the reaction dmpd* + O* → CH3C(CH2)CHC(CH2)CH2* + OH* on Ru(10-15), dmpd: 2,4-dimethylpentadienyl
functional: r²SCAN+rVV10//rev-vdW-DF2
remark: the same calculation in rev-vdW-DF2 missed its lab check
activation energy relative to the separately adsorbed reactants: 1.80 eV

*N2H4 + *Br → *NH2NH + *HBr on Mo(110)
functional: r²SCAN+rVV10//rev-vdW-DF2
remark: the same calculation in rev-vdW-DF2 missed its lab check; only an estimate, as no saddle converged
activation energy relative to the separately adsorbed reactants: 2.03 eV

the reaction AlH(CH3)2* + Ti(CH3)Cl3* → AlH(CH3)2Cl* + Ti(CH3)Cl2* on Al-terminated γ-TiAl(110)
functional: r²SCAN+rVV10//rev-vdW-DF2
remark: the same calculation in rev-vdW-DF2 missed its lab check; the slab's lower magnetic state isn't used
activation energy relative to the separately adsorbed reactants: 1.16 eV

Langmuir–Hinshelwood step SiCl* + H* → HCl* + Si* on Si-terminated NiSi2(111)
functional: optB88-vdW//rev-vdW-DF2
remark: the same calculation in rev-vdW-DF2 missed its lab check
activation energy relative to the separately adsorbed reactants: 1.23 eV

*RhHCl2 + *H → *RhCl2 + *H2 on Rh(111)
functional: rev-vdW-DF2
remark: this method missed its lab check; only an estimate, as no saddle converged
activation energy relative to the separately adsorbed reactants: 0.46 eV

*CHC + *O → *C2 + *OH on Ir(211)
functional: RPBE//rev-vdW-DF2
activation energy relative to the separately adsorbed reactants: 2.44 eV

MoCl4* + SiH3* → MoCl3* + SiH3Cl* on tetragonal MoSi2(112) (Si termination)
functional: optB88-vdW//rev-vdW-DF2
remark: the same calculation in rev-vdW-DF2 missed its lab check; further bonds break past the saddle
activation energy relative to the separately adsorbed reactants: 0.77 eV